Computed values

crystal; system; method; remark; change in transition-state energy due to the inhibitor (inhibited − uninhibited, most favorable site on each) [eV]
amorphous Al2O3 with 7.2 OH per nm²; "reaction O-H* + MoF6 → O-MoF5* + HF at a full inhibitor layer of ethanol (bound by EtOH + OH* → C2H5O* + H2O; 5.4 per nm²), less one molecule per cell,, 1.11 nm² cell"; optB88-vdW//r2SCAN+rVV10; "not checked against measurements; one patch of a glass that a learned potential made; the slab has a lower form"; 0.96